Computed values

When trigonal Pb2ZnS2Se in P-3m1 is calculated with GGA-PBEsol, the crystal density is 7.526 g/cc, the mean nearest-neighbour distance is 2.789 Å, the a-axis length is 3.984 Å, the lattice constant c is 9.997 Å and the avg. NN distance at the Zn site (6 neighbors) is 2.626 Å.
We ran GGA-PBEsol on trigonal ordered GaP0.5As0.5 in P3m1 and found that its crystal density is 4.774 g/cc, its mean nearest-neighbour distance is 2.382 Å, its a-axis length is 3.909 Å, its lattice constant c is 6.448 Å and its avg. NN distance at the Ga site (4 neighbors) is 2.402 Å.